Simulation summary

DFT (LDA) gives a (100) slab of ScZr2Co (≈9-Å-thick layer with the outermost Co substituted by Ir, indices in the ordered crystal's lattice basis) a work function φ of 3.9 eV.